Calculated properties

PET-OMAD-S (machine-learned potential) predicts that HfPtS<sub>4</sub> in C2/m, No. 12 (remark: doubtful: it includes the strain energy of another functional's geometry) has a formation energy of -0.92 eV/atom.